First-principles data

ZrSnW₂N₆ [C2/c]
functional: r²SCAN+rVV10
formation energy from the elements: -0.65 eV per atom